BEEF-vdW on rev-vdW-DF2 geometries predicts that an ordered monolayer of the thiol C11H24OS (R-SH → RS* + H*, R = 11-hydroxyundecyl, H* on a surface anion) on pristine α-Al2O3(0001) (5.11 molecules/nm², 1 per cell) (remark: this kind of calculation missed its lab check; such changes were mostly too negative) has a vacuum level shift ΔE_vac on coating, excluding band bending of 1.04 eV.
rev-vdW-DF2 gives an ordered monolayer of the thiol C6H6S (R-SH → RS* + H*, R = phenyl, H* on a surface anion) on unmodified WO3(001) in the monoclinic phase (3.69 molecules/nm², 2 per cell) (remark: this kind of calculation missed its lab check; such changes were mostly too negative; protons moved, so the layer isn't quite the equation's product) a vacuum level shift ΔE_vac on coating, excluding band bending of -1.82 eV.
rev-vdW-DF2 predicts that an ordered monolayer of the aminosilane C8H21NSi (O-H* + R-SiMe2(NMe2) → O-SiMe2R* + HNMe2, R = butyl) on hydroxylated α-quartz SiO2(0001) (9.7 geminal silanols/nm²) (2.44 molecules/nm², 2 per cell) (remark: this kind of calculation missed its lab check; such changes were mostly too negative) has a vacuum level shift ΔE_vac on coating, excluding band bending of -0.97 eV.
BEEF-vdW on rev-vdW-DF2 geometries gives an ordered monolayer of the phosphonic acid C6H7O3P (R-PO(OH)2 → RPO3* + H2, R = phenyl) on clean Mo(110) single-crystal surface (4.77 molecules/nm², 2 per cell) (remark: this kind of calculation missed its lab check; such changes were mostly too negative) a work function shift relative to the uncoated surface of -1.96 eV.
optB88-vdW on rev-vdW-DF2 geometries gives an ordered monolayer of the thiol C11H24S (R-SH → RS* + H*, R = undecyl, H* on a surface anion) on clean (101) facet of anatase-phase TiO2 (5.17 molecules/nm², 2 per cell) (remark: this kind of calculation missed its lab check; such changes were mostly too negative; protons moved, so the layer isn't quite the equation's product) a vacuum level shift ΔE_vac on coating, excluding band bending of -1.40 eV.
r2SCAN+rVV10 on rev-vdW-DF2 geometries gives an ordered monolayer of the aminosilane C14H16F17NSi (O-H* + R-SiMe2(NMe2) → O-SiMe2R* + HNMe2, R = 1H,1H,2H,2H-perfluorodecyl) on (0001) face of beta-Si3N4 covered with 6.0 OH and 6.0 NH per nm² (2 molecules/nm², 1 per cell) (remark: this kind of calculation missed its lab check; such changes were mostly too negative) a vacuum level shift ΔE_vac on coating, excluding band bending of -0.11 eV.
optB88-vdW on rev-vdW-DF2 geometries gives an ordered monolayer of the carboxylic acid C13H26O2 (R-COOH → RCOO* + ½ H2, R = dodecyl) on clean Co(0001) single-crystal surface (5.44 molecules/nm², 2 per cell) (remark: this kind of calculation missed its lab check; such changes were mostly too negative; noisy by about 0.05 eV) a work function shift relative to the uncoated surface of -1.55 eV.
r2SCAN+rVV10 on rev-vdW-DF2 geometries gives an ordered monolayer of the alkyne C12H5F17 (Si-H* + R-C≡CH → Si-CH=CHR*, R = 1H,1H,2H,2H-perfluorodecyl) on Si(111), with one H on each top Si atom (2.61 molecules per nm², 1 per cell) (remark: this kind of calculation missed its lab check; such changes were mostly too negative) a vacuum level shift ΔE_vac on coating, excluding band bending of 0.64 eV.
optB88-vdW on rev-vdW-DF2 geometries predicts that an ordered monolayer of the thiol C18H38S (R-SH → RS* + H*, R = octadecyl, H* on a surface anion) on bare rutile SnO2(110) (2.33 molecules/nm², 1 per cell) (remark: this kind of calculation missed its lab check; sensitive to the slab's thickness; such changes were mostly too negative) has a vacuum level shift ΔE_vac on coating, excluding band bending of -1.09 eV.
optB88-vdW on rev-vdW-DF2 geometries gives an ordered monolayer of the amine C6H7N (R-NH2 → RNH2*, R = phenyl) on unmodified HfO2(-111) in the monoclinic phase (4.58 molecules/nm², 2 per cell) (remark: this kind of calculation missed its lab check; such changes were mostly too negative; protons moved, so the layer isn't quite the equation's product) a vacuum level shift ΔE_vac on coating, excluding band bending of -1.24 eV.
rev-vdW-DF2 predicts that an ordered monolayer of the carboxylic acid C5H10O2 (R-COOH → RCOO* + H*, R = butyl, H* on a surface anion) on bare Cu2O(111) surface (4.84 molecules/nm², 3 per cell) (remark: this kind of calculation missed its lab check; such changes were mostly too negative; a non-stoichiometric surface may be more stable; not every molecule is bonded to the surface; protons moved, so the layer isn't quite the equation's product; includes a rearrangement of the surface) has a vacuum level shift ΔE_vac on coating, excluding band bending of -1.21 eV.
optB88-vdW on rev-vdW-DF2 geometries gives an ordered monolayer of the phosphonic acid C4H11O3P (R-PO(OH)2 → RPO3H* + ½ H2, R = butyl) on bare Ta(110) (5.21 molecules per nm², 2 per cell) (remark: this kind of calculation missed its lab check; such changes were mostly too negative; noisy by about 0.05 eV; a proton has passed between the heads, so the equation gives their average form) a work function shift relative to the uncoated surface of -2.69 eV.
optB88-vdW on rev-vdW-DF2 geometries gives an ordered monolayer of the carboxylic acid C12H25NO2 (R-COOH → RCOO* + ½ H2, R = 11-aminoundecyl) on clean Cu(111) single-crystal surface (5.21 molecules/nm², 2 per cell) (remark: this kind of calculation missed its lab check; such changes were mostly too negative; noisy by about 0.05 eV) a work function shift relative to the uncoated surface of -0.56 eV.
optB88-vdW on rev-vdW-DF2 geometries gives an ordered monolayer of the carboxylic acid C7H6O2 (R-COOH → RCOO* + ½ H2, R = phenyl) on clean Ru(0001) single-crystal surface (3.97 molecules/nm², 2 per cell) (remark: this kind of calculation missed its lab check; such changes were mostly too negative; noisy by about 0.05 eV) a work function shift relative to the uncoated surface of -1.62 eV.
optB88-vdW on rev-vdW-DF2 geometries predicts that an ordered monolayer of the phosphonic acid C4H11O3P (R-PO(OH)2 → RPO3H* + ½ H2, R = butyl) on bare W(110) (4.72 molecules per nm², 1 per cell) (remark: this kind of calculation missed its lab check; such changes were mostly too negative; noisy by about 0.05 eV) has a work function shift relative to the uncoated surface of -3.13 eV.
rev-vdW-DF2 predicts that an ordered monolayer of the phosphonic acid C12H27O3P (R-PO(OH)2 → RPO3H* + ½ H2, R = dodecyl) on clean Ag(111) single-crystal surface (3.97 molecules/nm², 2 per cell) (remark: this kind of calculation missed its lab check; such changes were mostly too negative) has a work function shift relative to the uncoated surface of -0.60 eV.
r2SCAN+rVV10 on rev-vdW-DF2 geometries predicts that an ordered monolayer of the carboxylic acid C13H26O2 (R-COOH → RCOO* + ½ H2, R = dodecyl) on bare TiN(100) surface (3.74 molecules/nm², 1 per cell) (remark: this kind of calculation missed its lab check; such changes were mostly too negative) has a work function shift relative to the uncoated surface of 0.26 eV.
BEEF-vdW on rev-vdW-DF2 geometries gives an ordered monolayer of the thiol C11H25NS (R-SH → RS* + ½ H2, R = 11-aminoundecyl) on clean Au(111) single-crystal surface (5.49 molecules/nm², 2 per cell) (remark: this kind of calculation missed its lab check; without the metal adatoms that real thiolates bind; such changes were mostly too negative; without the herringbone reconstruction) a work function shift relative to the uncoated surface of -0.49 eV.
optB88-vdW on rev-vdW-DF2 geometries predicts that an ordered monolayer of the sulfonic acid C8H18O3S (R-SO3H → RSO3* + H*, R = octyl, H* on a surface anion) on bare monoclinic ZrO2(-111) (2.25 molecules per nm², 1 per cell) (remark: this kind of calculation missed its lab check; such changes were mostly too negative) has a vacuum level shift ΔE_vac on coating, excluding band bending of -1.12 eV.
rev-vdW-DF2 predicts that an ordered monolayer of the thiol C4H10S (R-SH → RS* + ½ H2, R = butyl) on clean Ni(111) single-crystal surface (4.81 molecules/nm², 1 per cell) (remark: this kind of calculation missed its lab check; such changes were mostly too negative) has a work function shift relative to the uncoated surface of -1.67 eV.